Computed values

Compound	Space group	System	Method	Remark	Result	observed
gas-phase reaction AlH2I → AlH2 + I	-	-	PBE0-D3(BJ)	-	Al-I bond length to the leaving ligand in the reactant 2.473 Å; Wiberg-Mayer bond order to the leaving group (total) 1.15; relaxed bond stiffness (inverse compliance) of the bond being cleaved 170 N/m; net charge on the dissociating ligand in the undissociated reactant from Bader analysis -0.76 e; ΔE<sub>elec</sub> for dissociation into unrelaxed fragments 383 kJ mol⁻¹	-
AlIr	Pm-3m, No. 221	unsupported 2.96-nm-thick nanosheet with (110) faces, made, 14-atomic-layer-thick film	PBEsol on rescaled r²SCAN geometries	-	g(E<sub>F</sub>), electronic density of states per atom at the Fermi level 0.222 states/(eV atom)	-
isolated system of one neutral chlorine atom and one neutral cobalt atom	-	lowest state found, φ defined by V(r) = (Z_1Z_2e²/4πε_0r)φ(r)	scalar-relativistic r²SCAN	not checked against measurements; r2SCAN's free Co atom has a configuration that isn't the lowest in CCSD(T)	screening function at an interatomic distance of 0.8 Å 0.0188; screening function at an interatomic distance of 0.9 Å 0.0125; screening function at an interatomic distance of 1 Å 0.00867; screening function at an interatomic distance of 1.1 Å 0.00589; screening function at an interatomic distance of 1.2 Å 0.00389; screening function at an interatomic distance of 1.3 Å 0.00241	-
Ru	P6<sub>3</sub>/mmc, No. 194	hop of a single Cu impurity into an adjacent Ru vacancy, jump distance 2.7 Å, fractional displacement (1, 1, 0)	RPBE + a wind-force scattering model	the same calculation in r2SCAN missed its lab check; the calculated sign isn't robust; its sign is often wrong in transition metals	wind effective valence times resistivity, K, with the current parallel to the atomic jump (negative sign for a wind force along the electron flow) 3 μΩ-cm	-
C14 Be<sub>2</sub>Re	-	-	RPBE	-	unit cell dimension a 4.3965 Å; c 7.1708 Å	a = 4.345, c = 7.087 Å (C14)
Σ51 (117)[1-10] symmetric tilt grain boundary in rock-salt HfN	-	-	r²SCAN + Landauer transport	this method missed its lab check on pure metals' clean boundaries; may not be converged	specific resistance 2.88 fΩ m²; mean electron reflectance 75.8 %; ballistic Landauer conductance per unit area 0.2632 ×10¹⁵ S/m²	-
amorphous indium gallium zinc oxide with an atomic ratio of In:Ga:Zn = 5:1:3	-	Zn atom (bonded to 3 O; to 4 O without the defect; 1.73 Å from the defect) at an O vacancy (charge 0; the missing O was bonded to 1 Ga and 2 Zn; nearest metals Ga at 1.6 Å, Zn at 1.7 Å, Zn at 1.7 Å, Zn at 3.0 Å and Zn at 3.2 Å)	DFT (r2SCAN)	such values missed their lab check; a learned potential made the glass; the sign means little, as η is near 1	C_Q(⁶⁷Zn) 10.3 MHz; asymmetry parameter of the nuclear quadrupole interaction 0.91	-
SiH<sub>3</sub>Cl on the Si-terminated (110) surface of Mo<sub>5</sub>Si<sub>3</sub>	-	-	detailed balance with unit sticking on RPBE//rev-vdW-DF2	the same calculation in rev-vdW-DF2 missed its lab check on binding energies	log10 k<sub>des</sub>(200 °C) in s⁻¹ 10.9; log10 k<sub>des</sub>(300 °C) in s⁻¹ 11.8; log10 k<sub>des</sub>(400 °C) in s⁻¹ 12.4	-